Calculated properties

crystal & symmetry & theory & remark & result \\
\hline
Ni2OH2 & Cmm2 & r2SCAN+rVV10 & - & theoretical electronic band gap 0.0 eV \\
GeMo2O7 & P21 & r2SCAN+rVV10 & the magnetic order is undecided & magnetic moment 0.0 μB/atom \\
NiSi2Sb & P2_1/m & r2SCAN+rVV10 & - & heat of formation -0.2 eV/atom \\
Bi2GeS5 & P-1 & r2SCAN+rVV10 & - & heat of formation -0.4 eV/atom \\